First-principles data

[r²SCAN] LaPtGe (Amm2): crystal density = 9.74 g/cm^3, energy above the lowest-energy combination of other phases = 15 meV atom⁻¹, energy of cohesion = 5.69 eV atom⁻¹, Fermi-level density of states = 0.71 per eV per atom
[r²SCAN+rVV10] monoclinic PtLiRbTe₂ (P2₁/m): crystal density = 6.09 g/cm^3, energy above the lowest-energy combination of other phases = 77 meV atom⁻¹, energy of cohesion = 3.55 eV atom⁻¹
[GGA-PBE] MgTaRu2 (Fm-3m): crystal density = 11.03 g/cm^3, energy of cohesion = 6.12 eV atom⁻¹, Fermi-level density of states = 0.76 per eV per atom
[r²SCAN] Ce2Pt3Ge5 (Ibam): crystal density = 10.57 g/cm^3, energy above the lowest-energy combination of other phases = 1 meV atom⁻¹, energy of cohesion = 5.33 eV atom⁻¹